First-principles data

According to LAK with a full core hole on r²SCAN geometries, an O atom (of a hydroxyl; neighbours In at 2.06 Å (which has 4 O), In at 2.30 Å (5 O); H at 0.968 Å; 0.97 Å from the defect) at interstitial H (charge +1; as a hydroxyl; nearest metals In at 2.6 Å, In at 2.6 Å, Zn at 3.7 Å, Zn at 3.7 Å and Zn at 3.8 Å) in InGaZnO4 in a low-density amorphous state at 4.75 g/cm³ (broadening = 1 eV, energy calibrated to expt. ZnO peak) (remark: not checked against measurements; a learned potential made the glass) has a peak absorption cross section at the oxygen K edge (1st peak out of 3) of 1.35 Mb, an O K-edge XANES peak height (absolute cross section, 2nd of 3 peaks) of 0.73 Mb and an O K-edge XAS peak height (absolute cross section, 3rd of 3 peaks) of 0.52 Mb.